Computed values

ordered HfS₁.₂₅Te₀.₇₅ (P3m1)
functional: r²SCAN
density of states within about 0.4 eV of the Fermi level: 0.234 states/eV per atom

PdTe2 (P-3m1)
functional: PBEsol
density of states within about 0.4 eV of the Fermi level: 0.460 states/eV per atom

Sc₃Ti₃W₂Zn₄ (I4/mmm)
functional: r²SCAN
density of states within about 0.4 eV of the Fermi level: 0.884 states/eV per atom
spin polarisation near the Fermi level: 3.98 %
highest zone-centre vibration of the computed cell: 263.7 cm⁻¹
largest spin moment on one atom: 1.189 μB

Zr₄Fe₄AlGa (C2/m)
functional: HISS
density of states within about 0.4 eV of the Fermi level: 0.360 states/eV per atom
energy of mixing from Zr2Fe2Al and Zr2Fe2Ga in the Immm structure: -0.691 meV/atom